Calculated properties

Q: What does B3LYP-D4/C-PCM give for the fourth intermediate in the aqueous oxidation of the Ge-Si bond of Ge(OH)F2-SiH3 (a cluster model of SiGe) by H2O2 (3 further explicit waters, etchant at 1 mol/L, multistep oxidation; at this point: with the bond broken and nothing in its place)?
A: The Ge–Si distance to the leaving group is 5.512 Å.

Task: estimate the B3LYP-D4/C-PCM result for the intermediate in the aqueous oxidation of the Ge-Si bond of GeH2(SiH3)-SiH3 (a cluster model of SiGe) by H2O2 (4 further explicit waters, etchant at 1 mol/L, multistep oxidation; at this point: with the bond whole).
Answer: Ge–Si distance to the leaving group 2.396 Å

Q: What does B3LYP-D4/C-PCM give for the third transition state in the aqueous oxidation of the Ge-Si bond of GeH2(SiH3)-SiH3 (a cluster model of SiGe) by HO2⁻ (4 further explicit waters, etchant at 1 mol/L, multistep oxidation; at this point: Ge-O forms, O-O breaks and H transfer)?
A: The Ge–Si distance to the leaving group is 3.033 Å, the absolute value of the imaginary frequency is 88 cm-1, the germanium–oxygen separation along the forming bond is 3.053 Å and the entering group–reaction centre–leaving group angle is 33 deg.

Q: What does B3LYP-D4/C-PCM give for the first intermediate of Ge–Si bond scission in Ge(SiH₃)(OH)₂-SiH₃ (SiGe cluster model) by HF in water (6 further explicit waters, etchant at 1 mol/L, associative path; at this point: adduct)?
A: The Ge–Si distance to the leaving group is 2.384 Å, the d(Ge–F) of the new bond is 2.337 Å and the ∠(new ligand–central atom–leaving group) is 75 deg.